Calculated properties

a freestanding anatase-phase (I41/amd) TiO$_{2}$ nanosheet with (001) faces and 6 cation layers (2×2 cell, with 3 × (O replaced by 2 F) on each face per 57 Å² cell) was studied in r2SCAN+rVV10 (remark: not checked against measurements; these methods wrongly put other TiO2 phases below rutile), where its energy relative to the bulk rutile (P42/mnm) phase and free HF and H2O at 0 K equals -105.6 meV per cation and its energy of the bulk counterpart above bulk rutile (P42/mnm) equals -4.3 meV per cation.